Calculated properties

Sb3 Sr5 (space group P6$_3$/mcm, hexagonal) by r2SCAN meta-GGA (remark: the magnetic order is undecided) → maximum magnetic moment on an individual atom 0.06 μB, saturation magnetization 0.04 T, absolute spin polarisation at the Fermi level 13 %
As2 Ba1 S4 (space group P2$_1$/c, monoclinic) by derived from HSE06, and from the study of doping limits (r²SCAN+rVV10, against HSE06's band edges) → width of the Fermi-level window between the doping limits 1.07 eV